amorphous ZnO-MgO-In₂O₃-WO₃ (18.4 mol% MgO, 15.1 mol% WO₃ and 8.1 mol% In₂O₃, balance ZnO) by r2SCAN (remark: a learned potential made the glass) → dielectric constant κ (static) 15.743